Simulation summary

Compound & Space group & System & Method & Remark & Result \\
\hline
aqueous cleavage of the Si-O bond of Si(OSi(OH)3)2F-OSi(OH)3 (a cluster model of SiO2) by water & - & 3 additional explicit water molecules, pure water, associative mechanism & PBE0-D3(BJ)/SMD//B3LYP-D4 & this method missed its lab check & Gibbs free energy barrier at 25 °C (largest rise from the reactants or any preceding minimum) 70.8 kJ/mol; log10 of the reaction rate per bond in 1/s from the Eyring equation for pure water at 25 °C 0.4 \\
near-interface oxygen vacancy in a-Al$_{2}$O$_{3}$/a-InGaZn$_{4}$O$_{7}$ & - & 0.2 Å deep in the a-InGaZn$_{4}$O$_{7}$ layer measured from interface 2, bonded to 1 Al, 1 In and 1 Zn & HISS & one site in one model; shallow levels aren't counted; a lower structure may be missing & stable charge state at the VBM of amorphous InGaZn$_{4}$O$_{7}$ 2 e; thermodynamically stable charge state for E$_{F}$ at the a-InGaZn$_{4}$O$_{7}$ CBM 0.00 e \\
the reaction SiCl3F* → SiCl3* + F* on Si-terminated C49-TiSi2(021) (axes a < c < b) & - & - & r2SCAN+rVV10//rev-vdW-DF2 & the same calculation in rev-vdW-DF2 missed its lab check; DFT didn't follow the whole path & activation barrier relative to the adsorbed reactant 0.58 eV; transition-state energy relative to the gas-phase reactant 0.23 eV \\
gas-phase reaction Hf(OtBu)4 + H2S → Hf(OtBu)3(SH) + tBuOH & - & - & ωB97M-V//PBE0-D3(BJ) & not checked against measurements; the saddle lies below the separated products; the barrier from the reactants' complex may be much higher & H$_{TS}$ − ΣH(separated reactants) at 298 K, one step 6.1 kJ/mol; ΔG‡ (298 K, 1 bar), one step, relative to separated reactants 66 kJ/mol; ΔG‡ (500 K, 1 bar), one step, relative to separated reactants 107 kJ/mol; ΔG‡ (700 K, 1 bar), one step, relative to separated reactants 148 kJ/mol \\
amorphous InGaZnO$_{4}$ quenched at 270 K/ps & - & Zn atom (bonded to 4 O at 1.89 to 2.09 Å), pristine structure from quench run 3 & HSE06 on r2SCAN geometries & such values missed their lab check; a learned potential made the glass & ⁶⁷Zn quadrupole coupling C_Q (eQV_zz/h) 21.9 MHz \\
the gas-phase ion-pair formation e⁻ + SnCl3(dmae) → SnCl3⁻ + dmae⁺ (rearranged) + e⁻ & - & dmae: 2-dimethylaminoethoxo & r2SCAN-D4//ωB97X-D3(BJ) & not checked against measurements & thermodynamic threshold energy at 0 K 4.55 eV \\
Ti in place of one Al atom in the top plane of the Al/Rh-terminated RhAl(110) surface & - & - & rev-vdW-DF2 & this method missed its lab check on pure metals & Ti_Al defect formation energy with chemical potentials from solid Ti and solid Al 0.48 eV; solute segregation energy (zero at the corresponding site 4.3 Å deep, negative where this site is more stable) 0.16 eV \\
reaction Si2H6* → 2 SiH3* on Si-terminated tetragonal MoSi2(112) precovered with 7.3 O per nm² & - & surface cell area 1.24 nm² & harmonic transition-state theory on optB88-vdW//rev-vdW-DF2 & the same calculation in rev-vdW-DF2 missed its lab check on clean surfaces' barriers; the layer has a lower arrangement that the search missed; the surface itself rearranges; counts from the reactant's rearranged layer; may include a further rebuilding of the surface; any barrier to entering the layer is left out; DFT didn't follow the whole path & log10 of the reactive uptake coefficient at 300 °C, excluding site blocking by the layer -3.5 \\
Si & P6$_{3}$/mmc & Zr on Si's site at the I3 (T2) stacking fault on (0001), defect charge 0, its bulk site taken as zero & r2SCAN (VASP) & not checked against measurements & segregation energy in a hexagonally stacked layer 1.2 Å from the fault centre 0.527 eV; E$_{seg}$ (cubic stacking, 2.0 Å from the fault midplane) -0.017 eV; E$_{seg}$ (cubic stacking, 4.3 Å from the fault midplane) -0.011 eV; segregation energy in a hexagonally stacked layer 5.1 Å from the fault centre 0.515 eV; segregation energy in a hexagonally stacked layer 13.8 Å from the fault centre 0.001 eV \\
amorphous In-Zn oxide (In:Zn = 1:5) & - & In atom (neighbours O at 2.07, 2.08, 2.10 and 2.26 Å; nearest metal Zn at 2.98 Å; 2.16 Å from the defect) at an O vacancy (charge +1; the missing O was bonded to 3 In; nearest metals In at 1.9 Å, In at 2.2 Å, In at 2.9 Å, Zn at 3.1 Å and Zn at 3.2 Å) & r2SCAN & not checked against measurements; a learned potential made the glass; it may ionize in a larger cell; this method's Ga and In couplings were 30 to 70% too small in two measured radicals; the isotropic part lacks core polarization; this form is never the stable one in HSE06 & Fermi contact term for ¹¹⁵In 986 MHz; A$_{min}$(¹¹⁵In) (hyperfine principal value of smallest magnitude) 940 MHz; A$_{mid}$(¹¹⁵In) (hyperfine principal value of intermediate magnitude) 946 MHz; principal value of A(¹¹⁵In) with the largest magnitude 1073 MHz \\
dissociative attachment process e + SiCl$_{2}$BrI → Br⁻ + SiCl$_{2}$I in the gas phase & - & - & PBE0-D3(BJ)//ωB97X-D3(BJ) & not checked against measurements & thermodynamic threshold energy at 0 K 0.45 eV \\
amorphous In-Ga-Zn oxide (In:Ga:Zn = 3:1:2) & - & In atom (bonded to 5 O and 1 H; to 6 O without the defect; 1.99 Å from the defect) at an O vacancy holding one H (charge +1; as H on metal; the missing O was bonded to 2 In, 1 Ga and 1 Zn; nearest metals In at 2.0 Å, In at 2.2 Å, Ga at 2.3 Å, Zn at 2.9 Å and Ga at 3.3 Å) & r2SCAN & such values missed their lab check, which had only other elements; a learned potential made the glass; the sign means little, as η is near 1 & ¹¹⁵In nuclear quadrupole coupling constant (C_Q) 140 MHz; η (EFG) 0.92 \\